InAlAsSb in R3m was studied in DFT (PBE), where its ΔH$_f$ equals -0.18 eV per atom.

SnSiO$_4$ in Imm2 was studied in SevenNet-0+D3(BJ) (machine-learned potential), where its ΔH$_f$ equals -2.05 eV per atom.